Computed values

Task: estimate the PBEsol on HSE06 geometries result for manganese on a lattice site in elemental silicon (charge -1, spin 2, about Cs symmetry, nucleus: Si with 3 Si at 2.32 to 2.36 Å and 1 Mn at 2.43 Å, 2.43 Å from the atom with the most spin, mean of 2 alike) (remark: may be spin-contaminated; the isotropic part lacks core polarization).
Answer: isotropic ²⁹Si hyperfine parameter A<sub>iso</sub> 20.1 MHz and ²⁹Si dipolar hyperfine coupling T (A∥ = a<sub>iso</sub> + 2T) 0.55 MHz